DFT results

DFT-LDA run on InBNAs (space group P3m1) finished: E_form = -0.20 eV atom⁻¹
PET-MAD-S 1.6 (machine-learned potential) run on B8N7P (space group Pm) finished: E_form = -0.97 eV atom⁻¹
DFT (PBE) run on NbMo (space group Cmmm) finished: E_form = -0.08 eV atom⁻¹
DFT (r2SCAN) run on AuNaTe4 (space group P2/c) finished: E_form = -0.33 eV atom⁻¹
DFT (PBEsol) run on Ge3Pb2C3 (space group P3m1) (remark: doubtful: it includes the strain energy of another functional's geometry) finished: E_form = 0.47 eV atom⁻¹
PW91 run on HfTiV2O8 (space group P2) (remark: doubtful: it includes the strain energy of another functional's geometry) finished: E_form = -2.88 eV atom⁻¹
MACE-MPA-0 (machine-learned potential) run on Cu3CoSb2 (space group P4mm) finished: E_form = 0.07 eV atom⁻¹
MACE-MPA-0 (machine-learned potential) run on In3As2Sb (space group Imm2) finished: E_form = -0.19 eV atom⁻¹
DFT (PBEsol) run on Ag2CoSn (space group Pm), FM finished: E_form = 0.16 eV atom⁻¹
DFT (PBE) run on Sn2Pb3CGe4 (space group R3m) (remark: doubtful: it includes the strain energy of another functional's geometry) finished: E_form = 0.47 eV atom⁻¹
rVV10 run on ordered W0.75Mo0.25Te2 (space group P-6m2) finished: E_form = -0.02 eV atom⁻¹
vdW-DF-C09 run on Ir3VO8 (space group Cmmm) (remark: doubtful: it includes the strain energy of another functional's geometry) finished: E_form = -1.45 eV atom⁻¹
DFT (PBE) run on HfTaNb5N7 (space group Cm) finished: E_form = -1.30 eV atom⁻¹
DFT (PBE) run on PbCaNb2O6 (space group P4/mmm) (remark: doubtful: it includes the strain energy of another functional's geometry) finished: E_form = -2.36 eV atom⁻¹
PBE+U run on MnB2SnO6 (space group R-3) finished: E_form = -2.50 eV atom⁻¹
PET-OMat-S (machine-learned potential) run on AuCuSn2 (space group P-3m1) finished: E_form = -0.13 eV atom⁻¹
PBE+D3(BJ) run on Ga2AlAs3 (space group Cm), Cm configuration, 44% heteroatomic pairs (remark: doubtful: it includes the strain energy of another functional's geometry) finished: E_form = -0.34 eV atom⁻¹
DFT (PBE) run on KSbSe2 (space group P2/c) (remark: doubtful: this method may have relaxed the cell to another structure than the given one) finished: E_form = -0.71 eV atom⁻¹
DFT (PBEsol) run on GeSSe, two-dimensional structure finished: E_form = -0.18 eV atom⁻¹
DFT (r2SCAN) run on Zn3P2 (space group Ia-3) finished: E_form = -0.25 eV atom⁻¹; vs experiment: Zn3P2 (P42/nmc): formation enthalpy -38 kcal/mol, or -0.33 eV/atom (298 K)
DFT (PBE) run on ZrGeSi4N8 (space group I-4) finished: E_form = -0.76 eV atom⁻¹
WC run on ordered Sn0.5Ge1.5Hf (space group I-4m2) (remark: doubtful: it includes the strain energy of another functional's geometry) finished: E_form = 0.33 eV atom⁻¹
DFT (PBEsol) run on Pt2Co2SiGe3 (space group Pm) finished: E_form = -0.51 eV atom⁻¹
SevenNet-l3i5 (machine-learned potential) run on InAg7O4 (space group P2/m) finished: E_form = -0.14 eV atom⁻¹